DFT results

r2SCAN gives tetragonal BiO2Y2 (100) (I4/mmm) (d_slab = 9.7 Å) a near-Fermi-level density of states (DOS, window half-width ≈ 0.2 eV) of 0.176 states/eV per atom.
PBE gives Ti3Co3SiGe2 (P-6) a D_calc of 6.735 g cm⁻³, an average nearest-neighbor distance ⟨dNN⟩ of 2.422 Å, a unit cell dimension a of 6.113 Å, a unit-cell parameter c of 3.762 Å, an average distance from Ge to its 9 nearest neighbors of 2.524 Å and an average distance from Si to its 9 nearest neighbors of 2.493 Å.
revPBE gives the (100) surface of CoNiGeSi (P21) (9.0 Å film) (remark: doubtful: it includes the strain energy of another functional's geometry) a surface energy per unit area of 0.73 J/m².
PBEsol predicts that trigonal CdMg3Te6Zn2 (P31m) has a harmonic mean of the directional hole effective masses of 0.280 m_0, an isotropic shear modulus μ (Hill approximation) of 14.46 GPa, a Young's modulus (Voigt–Reuss–Hill average) of 38.83 GPa, a highest Γ-point phonon frequency of the simulation cell of 257.7 cm-1, an alloy formation enthalpy from the P3m1 parent compounds MgZnTe2 and MgCdTe2 of -3.567 meV atom⁻¹ and a Poisson's ratio (Voigt–Reuss–Hill average) of 0.342.
PBEsol gives trigonal ordered MgS0.5Te0.5 (11-20) (P3m1) (d_slab = 4.3 Å) an average nearest-neighbor distance ⟨dNN⟩ of 2.518 Å, a slab thickness d between the centres of the outermost atoms of 2.804 Å and a shortest interatomic distance d_min of 2.340 Å.
r2SCAN+D3(BJ) predicts that tetragonal Cd2SSe2Zn (100) (I-4m2) (d_slab = 4.2 Å) has an ionisation energy of 5.91 eV.
PET-MAD-S 1.6 (machine-learned potential) predicts that rhombohedral CGeSn2 (R3m) has a mean atomic volume of 21.9 Å³/atom.
PET-OMat-S (machine-learned potential) predicts that hexagonal Ge2Ta (0001) (P6222) (d_slab = 9.0 Å) has a surface energy per unit area of 1.50 J/m².
LDA predicts that a freestanding sheet of Se4TaZr has a near-Fermi-level density of states (DOS, window half-width ≈ 0.4 eV) of 0.424 states/eV per atom.
optB88-vdW predicts that orthorhombic Mo3ReS8 (Imm2) (remark: doubtful: it includes the strain energy of another functional's geometry) has a heat of formation of -0.89 eV/atom.
SevenNet-l3i5 (machine-learned potential) gives a neutral Zn vacancy in Mg2ZnO3 (Immm) (30-atom cell, from the pure elements) an energy of formation of 4.27 eV.
rev-vdW-DF2 predicts that Pb8TeSSe6 (P2/m) (remark: doubtful: it includes the strain energy of another functional's geometry) has a heat of formation of -0.56 eV/atom.
HSE03 gives a freestanding sheet of GaTe a calculated largest energy gap near the Fermi level of 1.964 eV and a calculated energy of the lowest unoccupied state relative to the highest occupied state of 1.964 eV.
PBE+D4 gives the (100) surface of anti-Ruddlesden-Popper Sr4Sb2O (I4/mmm) (7.4 Å film) (remark: doubtful: it includes the strain energy of another functional's geometry) a surface energy per unit area of 0.86 J/m².
HSEsol predicts that rhombohedral As3P (10-11) (R-3m) (d_slab = 16.2 Å) has a calculated band gap of 0.00 eV.
MACE-MPA-0 (machine-learned potential) gives orthorhombic CrSi2Ti (100) (Imm2) (d_slab = 7.4 Å) a surface energy per unit area of 1.94 J/m².
PBE predicts that a (100)-oriented film of AlGeMn (t ≈ 10 Å, outermost Mn atoms replaced with Na) has a calculated band gap of 0.00 eV.
PBE predicts that the (100) surface of YNi2B2C (I4/mmm) (5.3 Å film) has a vacuum work function of 4.04 eV.
PBE+D3 predicts that hexagonal Li3Sb (11-20) (P63/mmc) (d_slab = 11.4 Å) has an ionisation energy of 4.20 eV. In the lab, Li3Sb (α, Na3As type, P63/mmc) shows an ionisation energy of 3.9 eV (photoemissive threshold).
SevenNet-0 (machine-learned potential) gives the (100) surface of ZrTiO4 (C2/m) (15.2 Å film) a surface energy per unit area of 1.04 J/m².
PBEsol predicts that rutile MoO2 (001) (P42/mnm) (d_slab = 4.7 Å) (remark: doubtful: the cells may differ in a second way, such as a distortion that only some of them made, so their differences needn't come from the stated change) has a surface energy per unit area of 1.48 J/m².
PBE gives a neutral Ir vacancy in IrO2 (P42/mnm) (24-atom cell) an average outward breathing displacement of the defect's nearest neighbours of 0.104 Å and a largest host-atom relaxation distance of 0.143 Å.
PBE+D3(BJ) predicts that a freestanding sheet of tetragonal CoSe (P4/nmm) (3 monolayers) (remark: doubtful: the average over energy may be far from the value at the Fermi level itself, and can even change the other way) has a near-Fermi-level density of states (DOS, window half-width ≈ 0.2 eV) of 1.167 states/eV per atom.
r2SCAN predicts that the (0001) surface of hcp Pd (P63/mmc) (6.8 Å film) has a vacuum work function of 5.29 eV. Measurements on Pd (Fm-3m) find a work function of 5.12 eV (given as chemical potential of solid metal).
r2SCAN predicts that the (001) surface of ε-Ti2N (P42/mnm) (7.6 Å film) has a vacuum work function of 3.13 eV.
PBE predicts that orthorhombic CoFeNi2 (Pmm2) has a calculated band gap of 0.00 eV.
r2SCAN predicts that alpha-GeSe has a calculated band gap of 0.80 eV. In the lab, GeSe (Pnma) shows a band gap of 1.1 eV (orthorhombic distorted rocksalt).
PBEsol predicts that the (001) surface of Na2S (Pnma) (4.2 Å film) has an EA of 1.42 eV.
PBEsol predicts that InAlP2 (P3m1) has a unit cell dimension a of 4.009 Å and a unit-cell parameter c of 19.68 Å.
HSE06@PBE gives hexagonal Ga2Se3 (P6122) a calculated band gap of 2.04 eV. Experiment gives Ga2Se3 (phase not stated) a band gap of 1.9 eV.
TPSS predicts that tetragonal Ba2CoNiO5 (P4/mmm) (remark: doubtful: it includes the strain energy of another functional's geometry) has a heat of formation of -1.72 eV/atom.
r2SCAN predicts that CaC2-type BaO2 (110) (d_slab = 16.0 Å) has an ionisation energy of 3.34 eV.